Calculated properties

(110) surface of molybdenum carrying 3.6 F per nm² on the terrace, etch step *MoO + *F → MoOF(g) (the Mo is an adatom, and takes F from the terrace), surface unit cell of 1.12 nm² by RPBE//r2SCAN+rVV10 (remark: not checked against measurements) → reaction energy (to the adsorbed products, before desorption) -0.37 eV, reaction energy (to the adsorbed product in its lowest form found) -0.81 eV
O_i in low-density a-InGaZnO₄ (ρ = 5.24 g/cm³), at a site where it rests at charge 0 as a peroxide ion, with O bonded to Ga at 1.91 Å, Ga at 1.95 Å, and O bonded to In at 2.17 Å, Fermi level at the conduction band minimum, against ½O2 by HISS (remark: a learned potential made the glass; not checked against measurements, and a related check on crystals missed; a single hole may be bound too weakly; one site in one model; a lower form of another sort isn't counted) → formation energy (charge -1) 0.14 eV
β-Si₃N₄, Ta in an interstitial position (Taᵢ), charge +2, spin 3/2, about S6 symmetry, nucleus: Si with 4 N at 1.72 to 1.74 Å, 4.55 Å from the atom with the most spin, mean of 6 alike by DFT-HSE06 → net spin on the atom (in its Voronoi cell) 0.002 electrons, net d spin on the atom (in its PAW sphere) 0.001 electrons
amorphous mixed oxide of indium, gallium and zinc in the atomic proportions 3:1:1, In atom (neighbours O at 2.11, 2.13, 2.16, 2.16, 2.17 and 2.33 Å; nearest metal Zn at 3.11 Å; 2.46 Å from the defect) at interstitial H (charge +1; as a hydroxyl; nearest metals In at 2.4 Å, In at 2.5 Å, In at 2.6 Å, Ga at 3.1 Å and In at 3.1 Å) by LAK on r2SCAN geometries (remark: such values missed their lab check, which had only other elements; a learned potential made the glass) → quadrupole coupling C_Q of ¹¹⁵In -150 MHz, field-gradient asymmetry η 0.70
amorphous SiO₂ with 4.1 OH/nm², bis(tert-butylimido)bis(dimethylamido)molybdenum adsorbed, 1.45 nm² surface unit cell by ωB97M-V//r2SCAN+rVV10 (remark: not checked against measurements; one patch of a glass that a learned potential made; the slab has a lower form) → molecular adsorption energy (negative if bound) -1.30 eV
clean monoclinic HfO₂(001), ordered monolayer of the alcohol C12H26O (R-OH → RO* + H*, R = dodecyl, H* on a surface anion), molecular coverage 2.53 nm⁻², 2 per periodic cell by rev-vdW-DF2 (remark: this kind of calculation missed its lab check; includes a rearrangement of the surface) → monolayer thickness (from the uncoated surface's top atom to the molecules', not counting H) 8.2 Å
Ca-substituted ZnO in the zinc blende structure, with a Ca cation site fraction of 33.3%, 0 GPa, Zn₃₂Ca₁₆O₄₈ quasirandom supercell, single configuration by HSE06 on r2SCAN+rVV10 geometries (remark: not checked against measurements) → highest filled level relative to the wurtzite phase's (aligned at the anions) -0.03 eV, lowest empty level relative to the wurtzite phase's (aligned at the anions) -0.04 eV
bare amorphous Al₂O₃ substrate, surface Al atom (bonded to 3 O, and to Cl of the adsorbate; 0.2 Å below the adsorbate-free surface's top heavy atom) beside reacted TiCl4 (split into Cl3Ti (on Al and O) and Cl (on Al)), at a coverage of 0.90/nm² by r2SCAN ΔSCF on r2SCAN+rVV10 geometries (remark: its lab check passed, but had no case like this; one small patch, and a learned potential made the glass; other products may be lower) → core-level Al 2p3/2 binding-energy shift (relative to the substrate's own line) 0.42 eV, initial-state part of the Al 2p3/2 shift (relative to the substrate's own line) 0.33 eV, final-state (screening) part of the Al 2p3/2 shift (relative to the substrate's own line) 0.09 eV
Br_Ti in Ti(0001) (site depth 4.5 Å) by BEEF-vdW on rescaled rev-vdW-DF2 geometries (remark: the same calculation in rev-vdW-DF2 missed its lab check on pure metals; magnetic, but relaxed without spin) → substitution energy (Br taken from gaseous HBr minus ½ H2, Ti returned to solid Ti) 1.09 eV
adsorbed AlCl₃ on Rh(111) by RPBE//rev-vdW-DF2 (remark: the same calculation in rev-vdW-DF2 missed its lab check; some starts fell apart, so it may be short-lived) → adsorption energy (negative if bound) -0.93 eV, formation energy (against Al(s), HCl(g) and H2(g)) -3.82 eV
V_O near the GeO₂/Ge(001) interface, 0.6 Å into the amorphous GeO2 from interface 1, total charge 0, reaction: Ge-Ge + H2O → Ge-OH + H-Ge by HISS (remark: one path at one site in one model; an end point may not be fully relaxed; may include a change elsewhere in the stack; not checked against measurements) → energy of the initial state relative to the neutral site alone and H2O in the gas 0.22 eV, energy of the transition state relative to the neutral site alone and H2O in the gas 0.72 eV, energy of the final state relative to the neutral site alone and H2O in the gas -0.45 eV
bilayer of α-In2Se3-type Ga2Se3 (fourfold side down) in AbBcA CaAbC stacking, anion positions in capital letters, lowest atomic plane first by HSE06-D3(BJ) on r2SCAN+rVV10 geometries (remark: not checked against measurements) → electrostatic potential step (vacuum above minus below) -2617.4 mV